DFT results

PBE+D3(BJ) run on ReSe8W3 (space group P-6m2), at a pressure of 4.5 GPa (remark: doubtful: the average over energy may be far from the value at the Fermi level itself, and can even change the other way) finished: density of electronic states g(E) within roughly 0.4 eV on either side of the Fermi level = 0.239 states/eV per atom
LDA run on CoNi3Si8 (space group Cmmm), +0.5% biaxial strain in the (001) plane finished: density of electronic states g(E) within roughly 0.4 eV on either side of the Fermi level = 0.202 states/eV per atom
r2SCAN run on Nb3P (space group I-42m) (remark: doubtful: the average over energy may be far from the value at the Fermi level itself, and can even change the other way) finished: density of electronic states g(E) within roughly 0.4 eV on either side of the Fermi level = 0.781 states/eV per atom
PW91 run on O8RuTiV2 (space group Imm2), keeping the HfTiV2O8 lattice finished: density of electronic states g(E) within roughly 0.4 eV on either side of the Fermi level = 0.348 states/eV per atom
PBE+U run on AlAuO12Sb4 (space group P2/m) (remark: doubtful) finished: density of electronic states g(E) within roughly 0.4 eV on either side of the Fermi level = 0.103 states/eV per atom
r2SCAN run on HfMo2N6Ti2Zr (space group Pm), (001) biaxial strain, ε = +1% finished: density of electronic states g(E) within roughly 0.4 eV on either side of the Fermi level = 0.301 states/eV per atom, strain energy = 2.931 meV atom⁻¹, average in-plane normal stress (+ tensile, − compressive) = 4.515 GPa
WC run on CN5Ti6 (space group C2/m) finished: density of electronic states g(E) within roughly 0.4 eV on either side of the Fermi level = 0.389 states/eV per atom
r2SCAN run on Co2NiPt5Si8 (space group Cm) finished: density of electronic states g(E) within roughly 0.4 eV on either side of the Fermi level = 0.233 states/eV per atom